trigonal B2Al4N3Sb3 in P3m1; r²SCAN+rVV10; enthalpy of formation -0.08 eV atom⁻¹
FePtNi in P3m1, -0.5% biaxial strain in the (0001) plane; EAM (force field); total energy per atom referenced to zero strain 0.638 meV atom⁻¹; ⟨σ∥⟩ (tension positive) -1.691 GPa
cubic Li2GdIn in Fm-3m; SCAN (remark: doubtful: the average over energy may be far from the value at the Fermi level itself, and can even change the other way); near-Fermi-level density of states (DOS, window half-width ≈ 0.2 eV) 0.208 states/eV per atom; Fermi velocity averaged over the Fermi surface 4.959 10⁵ m/s; spin polarization near EF 15.71 %
hexagonal TiReSe4 in P-6m2, 2 GPa; LDA; near-Fermi-level density of states (DOS, window half-width ≈ 0.2 eV) 0.785 states/eV per atom; highest spin moment of any atom 0.000 μB
Pb6SSe2Te3 in C2/m; PET-OMAD-S (machine-learned potential); bulk modulus B 46 GPa
monoclinic NaHS in P21/m, +1.8% shear, axes [001] and [010]; LDA (remark: without LO-TO splitting); ω_max(Γ) 2377 cm-1
tetragonal Pb2CGe in P-4m2; PBEsol; near-Fermi-level density of states (DOS, window half-width ≈ 0.2 eV) 0.317 states/eV per atom; elastic stiffness c11 63.06 GPa; elastic stiffness c12 63.69 GPa; elastic stiffness c13 49.54 GPa; elastic stiffness c33 65.29 GPa; elastic stiffness c44 23.14 GPa
AlBNP in P-6m2, -1% biaxial strain in the (0001) plane; HSE06@PBE; theoretical band gap 0.43 eV
rhombohedral LiHTaNbO6 in R3; PBE; cell volume per atom 11.2 A^3/atom
monoclinic TiVCo2Si2 in P21/m, -1% (001) biaxial strain; LDA; lattice parameter a 5.864 Å; length of lattice vector b 3.547 Å; cell length c 6.780 Å; ρ_calc 6.427 g cm⁻³; nearest-neighbor distance averaged over all atoms 2.314 Å; shortest Co–X distance (X in the first shell) 2.217 Å
trigonal InGa3Se4 in P3m1; PBE0@PBE; theoretical band gap 1.91 eV
orthorhombic AgCu2Al in Imm2, -1.6% strain applied along the [001] axis; PBE; near-Fermi-level density of states (DOS, window half-width ≈ 0.4 eV) 0.286 states/eV per atom